{"compound": "YSc₂Fe₉", "space_group": "R3̄m", "method": "DFT (r2SCAN)", "saturation magnetization [T]": 1.25, "P(EF) [%]": -43}
{"compound": "Rb₃Y₂InO₆", "space_group": "C2/m", "method": "DFT (r2SCAN)", "mean Bader charge on rubidium atoms [e]": 0.81, "mean Bader charge on yttrium atoms [e]": 2.19, "mean Bader charge on indium atoms [e]": 1.85, "mean Bader charge on oxygen atoms [e]": -1.44}
{"compound": "Na2CeCoF8", "space_group": "P2/m", "method": "r²SCAN+U", "electric field gradient (EFG) Vzz at sodium nuclei [×10²¹ V/m²]": 0.59, "Na quadrupolar asymmetry parameter ηQ": 0.83, "magnitude of the Na quadrupole coupling constant [MHz]": 1.48, "highest Na NQR frequency [MHz]": 0.819, "electric field gradient (EFG) Vzz at cobalt nuclei [×10²¹ V/m²]": 4.68, "Co quadrupolar asymmetry parameter ηQ": 0.75}
{"compound": "LaNbGe₃", "space_group": "P6₃/mmc", "method": "DFT (r2SCAN)", "ΔEf [eV atom⁻¹]": -0.67}
{"compound": "C₈H₁₄I₂N₂", "space_group": "Cmce", "method": "r²SCAN+SOC", "VB spin splitting [meV]": 0.00, "valence-band spin-splitting constant [eV Å]": 0.00, "spin splitting ΔCB [meV]": 0.00, "linear spin-splitting coefficient of the conduction band [eV Å]": 0.00}
{"compound": "Y₆Pt₅Ag", "space_group": "Immm", "method": "DFT (r2SCAN)", "mean Bader charge on yttrium atoms [e]": 1.73, "mean Bader charge on platinum atoms [e]": -1.87, "mean Bader charge on silver atoms [e]": -1.03}
{"compound": "C₁₁H₂₃N₃OS₂", "space_group": "P1̄", "method": "r²SCAN+rVV10", "electron effective mass along an axis tilted 8 degrees from [111̄] [m_0]": 2.9, "electron effective mass along an axis tilted 21 degrees from [11̄1] [m_0]": 9.2, "electron effective mass along an axis tilted 16 degrees from [011] [m_0]": 27}
{"compound": "BaGa2Sn2", "space_group": "I4/mmm", "method": "DFT (r2SCAN)", "DOS(EF) [per eV per atom]": 0.35}
{"compound": "Sc5ZnAl4", "space_group": "P4/mmm", "method": "DFT (r2SCAN)", "imaginary dielectric function ε2 (interband only) at 3 eV": 14, "imaginary dielectric function ε2 (interband only) at 5 eV": 5.7}
{"compound": "CsBa(BH₄)₃", "space_group": "P2₁2₁2", "method": "DFT (r2SCAN)", "effective mass of electrons [m_0]": 1.40}
{"compound": "BaWO4", "space_group": "P21/m", "method": "hybrid DFT (HSE06)", "calculated min. direct gap [eV]": 3.90, "calculated Eg^SOC [eV]": 3.83, "calculated direct gap Eg,dir with spin-orbit coupling included [eV]": 3.83}
{"compound": "MgRhGe", "space_group": "Pnma", "method": "DFT (r2SCAN)", "C11 [GPa]": 180, "C12 [GPa]": 62.8, "C13 [GPa]": 87.9, "C22 [GPa]": 208, "C23 [GPa]": 119, "C33 [GPa]": 214}
{"compound": "SrAu₂Sb", "space_group": "Cmcm", "method": "DFT (r2SCAN)", "imaginary dielectric function ε2 (interband only) at 3 eV": 13, "imaginary dielectric function ε2 (interband only) at 5 eV": 5.1}
{"compound": "ScNiIr₂B", "space_group": "P4/mmm", "method": "DFT (r2SCAN)", "ρλ product along the least favorable axis [×10⁻¹⁶ Ω m²]": 72.9}
{"compound": "Na₃La₂NpSe₆", "space_group": "C2/m", "method": "r²SCAN+rVV10 shifted to the HSE06 gap", "calculated absorption onset relative to the band gap [eV]": 0.12, "E_onset (direct absorption, α = 10/μm) [eV]": 2.79, "direct optical absorption coefficient α at λ = 589 nm [per μm]": 0.00, "photovoltaic efficiency limit of a 0.5 μm film from direct optical transitions [%]": 16.1}
{"compound": "BaAlH₅", "space_group": "Pna2₁", "method": "DFT (r2SCAN)", "electron effective mass me* along the a direction [m_0]": 0.72, "electron effective mass along c [m_0]": 0.89, "effective electron mass in the b direction [m_0]": 0.90}